First-principles data

* pyrochlore mercury pyroantimonate, neutral O vacancy (VO) (2-fold site), 44-site supercell, all Δμ = 0 relative to the elemental phases: optB88-vdW (remark: doubtful: it includes the strain energy of another functional's geometry) formation energy 2.69 eV
* InGa2Sb3 (space group Cmc21), (110) surface, 8.6 Å film: DFT (LDA) ionization energy 4.84 eV
* (110)-oriented MnFeNiGa surface (space group F-43m, #216), film thickness 8.0 Å: HISS magnetic moment 1.75 μB per atom
* Cu2SnTe3 (space group Cm), Mg substituting for Cu, 1 in 10: r2SCAN+SOC density of states within about 0.4 eV of the Fermi level 0.289 states/eV per atom
* Y₃PtAu₂In₃ (space group P31m, #157), neutral H at an interstitial site (Hᵢ), 27-site supercell, all Δμ = 0 relative to the elemental phases: hybrid DFT (HSE06) (remark: doubtful: it includes the strain energy of another functional's geometry) formation energy -0.28 eV
* (10-10)-oriented Ni₂Zn₂Ge surface (space group P-3m1, #164), film thickness 6.8 Å: BEEF-vdW density of states within about 0.2 eV of the Fermi level 0.537 states/eV per atom
* Fr₄AuBr₃ (space group Cmmm, #65), neutral Br-on-Au antisite (BrAu), supercell size: 32 atoms: hybrid DFT (HSE06) computed widest gap near the Fermi level 3.797 eV, computed gap between filled and empty levels 3.797 eV
* iron(II) niobate (FeNb₂O₆) (space group C2/m, #12), (001) surface plane, film thickness 17.9 Å: DFT (r2SCAN) ionization energy 3.66 eV